compound, symmetry, case, method, remark, result
monoclinic HfO₂, P2₁/c, "nearest-neighbor Hᵢ–La_Hf pair, total magnetic moment 2 μB for q = +2 and 1 μB for q = +1", HSE06, the same atoms are lower as another defect; the host itself traps this carrier about as well, transition level ε(+/2+) measured from the VBM 0.27 eV; transition level ε(+/2+) measured down from the CBM 5.45 eV
Co_S defect in a free-standing 2H-MoS₂ monolayer, -, -, r2SCAN+rVV10 with spin–orbit coupling, such values missed their lab check, transition level ε(0/+) measured from the VBM 0.43 eV; donor ionization energy (0/+) 1.30 eV; defect level ε(+1/0) with respect to the vacuum level -5.70 eV; acceptor ionization energy (-/0) 1.69 eV; transition level ε(-/0) measured down from the CBM 0.04 eV; defect level ε(0/-1) with respect to the vacuum level -4.44 eV
GaN, -, "nearest-neighbor V_Ga–Sc_Ga pair, total magnetic moment 3 μB for q = 0 and 2 μB for q = -1", HSE06, the spin is unsure, acceptor ionization energy (-/0) 1.32 eV; transition level ε(-/0) measured down from the CBM 1.89 eV
Ga_Te defect in a free-standing 2H-MoTe₂ monolayer, -, -, r2SCAN+rVV10, such values missed their lab check, transition level ε(0/+) measured from the VBM -0.18 eV; donor ionization energy (0/+) 1.35 eV; defect level ε(+1/0) with respect to the vacuum level -5.25 eV; acceptor ionization energy (-/0) 0.55 eV; transition level ε(-/0) measured down from the CBM 0.63 eV; defect level ε(0/-1) with respect to the vacuum level -4.53 eV
sinoite (Si₂ON₂), -, Bi_Si, DD-RSH-CAM, "spin-orbit coupling matters here, and is left out; a charge may not be stable; an unsure finite-size correction; the carriers may be the host's own; the host's gap may be too wide; this method missed its lab check", transition level ε(5-/4-) measured from the VBM 7.89 eV; transition level ε(5-/4-) measured down from the CBM 0.22 eV
4H-SiC, P63mc, "Cd on Si's site, in its lowest form at each charge", HSE06, its two charges lie on unlike sites or axes; not checked against measurements, "transition level ε(2-/-) measured from the VBM 1.47 eV; dε(-1/-2)/dP, referenced to the VBM 6 meV/GPa; d(EC − ET)/dp, -1/-2 level -3 meV/GPa"
beta-Si3N4, P63/m, "Se on N's site, on the N site with 3 Si neighbours at a mean 1.73 Å, net spin 1 μB at charge 0 and 0 μB at charge -1", r²SCAN, one charge is never the lowest (negative U); this method missed its lab check, acceptor ionization energy (-/0) 3.01 eV; transition level ε(-/0) measured down from the CBM 1.97 eV
Si, -, "nearest-neighbor Siᵢ–Sn_Si pair, total magnetic moment 0 μB for q = +2 and 1 μB for q = +1", HSE06, one charge is never the lowest (negative U), transition level ε(+/2+) measured from the VBM 0.73 eV; transition level ε(+/2+) measured down from the CBM 0.41 eV
ZrO2, P42/nmc, Ge on Zr's site, HSE06, the host's gap may be too narrow, transition level ε(2-/0) measured from the VBM 4.44 eV; transition level ε(2-/0) measured down from the CBM 1.30 eV
CuAu-ordered Ga₀.₅Al₀.₅As, P4̄m2, "Ta_Al, ordered phase of the alloy", HSE06, "spin-orbit coupling matters here, and is left out; less sure for a partly filled d or f shell; a charge may not be stable", transition level ε(+/2+) measured from the VBM 0.28 eV; transition level ε(+/2+) measured down from the CBM 1.57 eV
InP, -, Moᵢ, DD-RSH-CAM, a lower state may be missing; less sure for a partly filled d or f shell; this method missed its lab check, transition level ε(+/2+) measured from the VBM 0.50 eV; transition level ε(+/2+) measured down from the CBM 0.95 eV
α-GeTe, R3m, Ir on Ge's site, HSE06, "spin-orbit coupling matters here, and is left out; less sure for a partly filled d or f shell; this method missed its lab check", transition level ε(3-/+) measured from the VBM 0.33 eV; transition level ε(3-/+) measured down from the CBM 0.40 eV